DFT results

r2SCAN+rVV10 gives a vanadium dopant on a Zr site in BaZrO3 [I4/mcm] (1 in every 8 substituted) a substitution energy E_sub of 3.44 eV. PET-OMat-S (machine-learned potential) predicts that As substituting for P in Y2Pd6P3 [P31m] (1 in 9) has a substitution energy E_sub of 0.51 eV. GGA-PBEsol predicts that Pt substituting for Ni (12-fold site) in CeNi9Si2 [I41/amd] (1 in 18) has a substitution energy E_sub of -0.52 eV. r2SCAN+rVV10 gives a Ru dopant on a Bi site (RuBi) in skippenite (Bi2Se2Te) [R-3m] (1 in every 14 substituted) a substitution energy E_sub of 1.39 eV. r²SCAN predicts that a Pt dopant on an Y site (PtY) in B1 YN (1 in every 16 substituted) has a substitution energy E_sub of 6.55 eV. r²SCAN predicts that a Nb dopant on a Zr site (NbZr) in Hf2ZrTiN4 [P4/mmm] (1 in every 4 substituted) has a substitution energy E_sub of 1.39 eV. PET-MAD-S 1.6 (machine-learned potential) predicts that Hf substituting for Sn in stannite Cu2CdSnSe4 [I-42m] (1 in 4) has a substitution energy E_sub of -2.15 eV. LDA predicts that a N dopant on an O site (NO) in Ca4Bi2O [I4/mmm] (1 in every 5 substituted) (remark: doubtful: it includes the strain energy of another functional's geometry) has a substitution energy E_sub of 4.02 eV. r²SCAN predicts that a Pb dopant on a Ta site (PbTa) in Ta2Nb2MoP5 [P-6m2] (1 in every 6 substituted) has a substitution energy E_sub of 5.61 eV. PET-OMat-S (machine-learned potential) gives Sn substituting for Tl in Na2AgTlF6 [R3] (1 in 4) a substitution energy E_sub of -2.70 eV. r²SCAN predicts that an Y dopant on a Pt site (YPt) (site 2 of 3) in Pt3Al [P4/mbm] (1 in every 24 substituted) has a substitution energy E_sub of -1.44 eV. N12 gives a Sr dopant on a Hf site (SrHf) (13-fold site) in Hf5Te4 [I4/m] (1 in every 15 substituted) (remark: doubtful: it includes the strain energy of another functional's geometry) a substitution energy E_sub of 1.65 eV. PET-OMat-S+D3(BJ) (machine-learned potential) predicts that a Si dopant on a N site (SiN) (6-fold site) in CaTiN2 [Pmmn] (1 in every 16 substituted) has a substitution energy E_sub of 4.81 eV. r2SCAN+rVV10 predicts that a Ti dopant on a La site (TiLa) in La2FeZnO6 [R-3] (1 in every 8 substituted) (remark: doubtful: it includes the strain energy of another functional's geometry) has a substitution energy E_sub of 1.85 eV. r2SCAN+SOC predicts that a La dopant on an Y site (LaY) (5-fold site) in Y4C5 [Pbam] (1 in every 16 substituted) (remark: doubtful: it includes the strain energy of another functional's geometry) has a substitution energy E_sub of 0.49 eV. r2SCAN+rVV10 predicts that a Zn dopant on a Mn site (ZnMn) in BaSrMn2O5 [P4/mmm] (1 in every 8 substituted) (remark: not the ground state) has a substitution energy E_sub of 1.33 eV.